Within DFT-HSE06, Fr3CuAg2Bi2 (space group C2/m) is found to have a mean Bi-site bond distance (CN = 3) of 2.731 Å.